The (100) surface of ScCuB (Cmcm) (5.1 Å film) was studied in HSE06, where its calculated band gap equals 0.00 eV.